First-principles data

- amorphous InGaZnO4, O atom (bonded to 1 In and 3 Zn; 3.25 Å from the defect) at an O vacancy (charge +2; the missing O was bonded to 1 In and 3 Zn; nearest metals Zn at 2.0 Å, In at 2.2 Å, Zn at 2.4 Å, Zn at 2.7 Å and Zn at 3.3 Å): HSE06 on r²SCAN geometries (remark: such values missed their lab check; a learned potential made the glass; includes a lasting rearrangement of the glass; the sign means little, as η is near 1) electric quadrupole coupling constant C_Q of the O-17 nucleus -2.44 MHz